DFT results

We ran HSE06 on r²SCAN+rVV10 geometries on Ce-alloyed polar Pca2₁ Hf0.5Zr0.5O2 with Ce on 3.12% of cation sites (fully relaxed, single Zr16Hf15CeO64 SQS) (remark: not checked against measurements) and found that its theoretical band gap (counting any defect levels) is 4.05 eV.
When the reaction 1/2 H2(g) → H(surface) on rearranged form of bare C54-TiSi2(001), after adsorbing 3.8 H per nm² (1.57 nm^2 surface supercell) is calculated with RPBE//r²SCAN+rVV10 (remark: not checked against measurements), the mean reaction energy (from zero up to this coverage) is -0.01 eV and the mean reaction energy (from 0.6 per nm² up to this coverage) is 0.02 eV.
We ran ωB97X-D3(BJ) on gaseous HfO⁺ (doublet, cation of: hafnium monoxide) and found that its Hirshfeld charge on the Hf atom is 1.35 e, its Hirshfeld charge on the O atom is -0.35 e, its Hirshfeld spin population on the Hf atom is 0.99 and its Hirshfeld spin population on the O atom is 0.01.
We ran PBEsol on interstitial Pt (Pt(i)) diffusion in wurtzite aluminum nitride (path: the lowest for long-range travel within one plane, charge 0) (remark: not checked against measurements) and found that its lowest principal value of the saddle's elastic dipole less the ground state's orientation average (positive if it expands the crystal) is -1.3 eV, its middle principal value of the saddle's elastic dipole less the ground state's orientation average (positive if it expands the crystal) is 2.4 eV and its highest principal value of the saddle's elastic dipole less the ground state's orientation average (positive if it expands the crystal) is 9.2 eV.
When the ligand substitution reaction [Fe(H2O)6]³⁺ + CH4N2O → [Fe(CH4N2O)(H2O)5]³⁺ + H2O in water (ligand, in any protonation state: urea) is calculated with r²SCAN-D4/SMD//B3LYP-D4 with 12 explicit outer waters (remark: the same calculation in ωB97M-V/SMD missed its lab check; the method's mean absolute error on like measurements is 1.9 log units), the log10 of the binding constant at 25 °C is 3.4.
When a freestanding ZrO2 membrane with (111) faces and 5 cation layers, derived from the polar oIII polymorph (Pca2_1) (polar c axis, 1 O²⁻ moved from the negative face to the positive face per 1×2 surface supercell of 92 Å²) is calculated with one-shot HSE06 on r²SCAN+rVV10 orbitals and geometries (remark: not checked against measurements; the k-mesh can miss a band edge), the ionisation energy (polarization's positive face) is 7.80 eV, the ionisation energy (polarization's negative face) is 7.52 eV, the electron affinity (polarization's positive face) is 2.65 eV, the electron affinity (polarization's negative face) is 2.36 eV and the theoretical band gap (counting any surface states) is 5.15 eV.
When F at the Σ5 (001) twist grain boundary in bcc Mo (X_Mo substitutional at the GB, distance to GB plane 0.2 Å, one X atom per 0.99 nm²) is calculated with r2SCAN (remark: this method missed its lab check; the solute relaxes over 1 Å off that site), the segregation energy from a substitutional site in bulk Mo (negative if bound) is -2.23 eV.
We ran binary-encounter-Bethe (BEB) theory on Hartree-Fock orbitals with an ωB97M-V threshold on gaseous ReF (name: rhenium monofluoride) (remark: not checked against measurements; its ionization threshold is unsure; Hartree-Fock's electronic state may differ from DFT's; a ground state's spin is unsure) and found that its electron-impact ionization rate coefficient (Maxwellian electrons, kT = 2 eV) is 3.5e-16 m³/s, its electron-impact ionization rate coefficient (Maxwellian electrons, kT = 3 eV) is 2.1e-15 m³/s, its electron-impact ionization rate coefficient (Maxwellian electrons, kT = 5 eV) is 1.1e-14 m³/s and its electron-impact ionization rate coefficient (Maxwellian electrons, kT = 10 eV) is 4.8e-14 m³/s.
We ran r2SCAN on nickel monoaluminide (NiAl) [Pm-3m, No. 221] ((100) biaxial tension, equal in-plane strains, zero out-of-plane normal stress) and found that its biaxial modulus (at small strain) is 193 GPa.
When HF-mediated Sn–O bond scission in the SnO2 model cluster Sn(OH)3-OSn(OH)3 in water (2 additional explicit H₂O, etchant at 1 mol L⁻¹, path starting with binding of the new group at the metal center) is calculated with LC-ωPBE-D3(BJ)/SMD//B3LYP-D4 (remark: this method missed its lab check; the change with temperature is unreliable; the metal has fewer neighbors than in many solids, so may react far more easily than its film; the metal may hold too few waters; ωB97M-V's barriers on metals are below measured ones; forms with a further bridge, which can be much lower, were left out), the log10 of the Eyring rate per bond in s⁻¹ (80 °C, 1 mol/L of etchant) is 6.4.
We ran ωB97M-V//ωB97X-D3(BJ) on the gas-phase dissociation Ni(acac)⁻ → Ni + acac⁻ (acac: acetylacetonato) (remark: not checked against measurements) and found that its dissociation energy at 0 K is 1.55 eV.
We ran HSE06 + Boltzmann transport with a constant relaxation time on Ba3Al2Ge2 [Immm, No. 71] (relaxed using the r2SCAN functional, a the shortest axis and c the longest) (remark: the same calculation in r2SCAN missed its lab check on Hall coefficients for a constant mean free path; a component's sign depends on the scattering that is assumed; so anisotropic that a polycrystal's value can lie far from the mean) and found that its ordinary weak-field Hall coefficient at 295 K (negative if electron-like) (field along a) is 42.1 ×10⁻¹⁰ m³/C, its ordinary weak-field Hall coefficient at 295 K (negative if electron-like) (field along b) is -8.37 ×10⁻¹⁰ m³/C, its ordinary weak-field Hall coefficient at 295 K (negative if electron-like) (field along c) is 4.77 ×10⁻¹⁰ m³/C and its ordinary weak-field Hall coefficient at 295 K (negative if electron-like) (averaged over directions) is 12.8 ×10⁻¹⁰ m³/C.
We ran ωB97M-V//ωB97X-D3(BJ) on gaseous PtBr2(CO)2 (name: dibromodicarbonylplatinum) and found that its root-mean-square radius of the extra electron's orbital in the relaxed anion is 2.3 Å.
We ran PBE0-D3(BJ)/SMD//B3LYP-D4 with no outer waters on Mn(HO2)(H2O)5+ + HO2- = Mn(HO2)2(H2O)4 + H2O (aqueous) (ligand, in any protonation state: peroxide) (remark: the same calculation in ωB97M-V/SMD missed its lab check; the method's mean absolute error on like measurements is 8.8 log units) and found that its log10 of the binding constant at 25 °C is 6.7.
We ran HSE06 on interstitial H in BN [F-43m] (charge 0, spin 1/2, about C3v symmetry, nucleus: B with 4 N at 1.56 to 1.58 Å, 2.59 Å from the atom with the most spin, mean of 6 alike) (remark: in a test radical the isotropic part was over 25% off the all-electron value) and found that its principal ¹¹B hyperfine value (smallest in size) is 2.79 MHz, its principal ¹¹B hyperfine value (middle in size) is 3.54 MHz, its principal ¹¹B hyperfine value (largest in size) is 6.00 MHz and its core-polarization part of the isotropic ¹¹B hyperfine coupling is -0.63 MHz.
We ran r2SCAN on Zn-site Na at an IDB* on the (10-10) plane in zinc oxide (ZnO) [P6_3mc, No. 186] (charge state -1) and found that its Bader charge of Na (on the site nearest the fault plane) is 0.86 e, its distance from Na to its nearest atom (on the site nearest the fault plane) is 2.159 Å, its Bader charge of Na (far from the fault) is 0.86 e and its distance from Na to its nearest atom (far from the fault) is 2.176 Å.
When Au on the Si site in 4H-silicon carbide (at a hexagonal (h) Si lattice site, total spin moment 1 μB in the -2 charge state and 0 μB in the -3 charge state) is calculated with HSE06 + one-dimensional multiphonon theory (remark: such values missed their lab check badly, and real capture can be far faster), the direct multiphonon capture cross-section at 300 K (electron capture at charge -2) is 2.4e-19 cm², the direct multiphonon capture cross-section at 150 K (electron capture at charge -2) is 2e-20 cm², the direct multiphonon capture cross-section at 450 K (electron capture at charge -2) is 8e-19 cm², the direct multiphonon capture coefficient at 300 K (electron capture at charge -2) is 4.7e-12 cm³/s and the activation energy of the capture cross-section near 300 K (electron capture at charge -2) is 0.08 eV.
We ran PBEsol on Ni randomly substituted for Si in nickel disilicide (NiSi2) [Fm-3m, No. 225] (Si-site fraction 4%, overall site fraction 2.9/100) and found that its density of states at the Fermi level is 0.26 states/(eV atom).
We ran PBE0-D3(BJ)/SMD//B3LYP-D4 on the aqueous reaction SiF2(NH2)(N(SiH3)2) + H3PO4 → SiF2(NH2)(OP(O)(OH)2) + SiH3(NHSiH3) (1 mol dm⁻³ in pure water, undissociated forms, no explicit solvent) (remark: checked against only a few measurements) and found that its Gibbs energy of reaction at 25 °C is -25.4 kJ/mol.
When *CH3C(CH)CH → *CH3C(C)CH + *H on Mo3Si(110) (Si-terminated) is calculated with harmonic transition-state theory on RPBE//rev-vdW-DF2, the log10 of the forward rate constant in s⁻¹ (200 °C) is 4.1, the log10 of the forward rate constant in s⁻¹ (300 °C) is 5.5, the log10 of the forward rate constant in s⁻¹ (400 °C) is 6.6 and the log10 of the backward rate constant in s⁻¹ (300 °C, per site at unit coverages) is 9.8.
When SiH2OC(CH3)(CHC(CH3)(O)) adsorbed on Ni/Si-terminated NiSi(010) (axes b < a < c) is calculated with rev-vdW-DF2 (remark: some starts fell apart, so it may be short-lived), the net Bader charge on the adsorbate is -1.85 e, the work function change on adsorption (one adsorbate per 1.16 nm²) is -0.76 eV and the highest harmonic wavenumber of the adsorbate is 3029 cm-1.
When Ca5Pt2 [C2/c, No. 15] (r2SCAN-optimized geometry with lattice parameters b < c < a) is calculated with HSE06 + Boltzmann transport with a constant mean free path (remark: not checked against measurements), the transverse orbital magnetoresistance Δρ/ρ (averaged over three axes, with field times mean free path at 100 T nm) is 4.0 %, the transverse orbital magnetoresistance Δρ/ρ (averaged over three axes, with field times mean free path at 1000 T nm) is 85 %, the longitudinal orbital magnetoresistance Δρ/ρ (averaged over three axes, with field times mean free path at 100 T nm) is 2.5 % and the longitudinal orbital magnetoresistance Δρ/ρ (averaged over three axes, with field times mean free path at 1000 T nm) is 49 %.
When rutile TiO2 with 1 La for Ti and 1 Ta for Ti in 16 formula units (lowest arrangement found, stress-free, space group P1) is calculated with r²SCAN+rVV10 (remark: not checked against measurements; the rutile cell is partly reconstructed; the rutile cell can't hold a distortion that may lower it), the mean bond length of Ti is 1.949 Å, the shortest bond of Ti is 1.834 Å, the effective coordination number of Ti is 5.6, the largest displacement of Ti from its ideal site is 0.24 Å, the mean bond length of Ta is 1.980 Å and the shortest bond of Ta is 1.904 Å.
We ran transition-state theory on r²SCAN+rVV10 on the reaction Si-F + H2 → Si-H + HF of one molecule with one Si-F bond in FSG (SiOF) with 7 at.% F (modeled as Si36F8O68) (cleavage of one 1.58 Å bond chosen for a low-lying product, between an attacked Si bonded to 1 F and 3 O and a leaving F bonded to 1 Si) (remark: not checked against measurements; the glass is a bond-switching model; may be several orders of magnitude too high; no tunnelling or back reaction) and found that its log10 of the rate constant in s⁻¹ (once the molecule is beside the bond, 25 °C) is -34.7 and its log10 of the rate per bond in s⁻¹ (in equilibrium with the gas at 1 bar, 25 °C) is -41.9.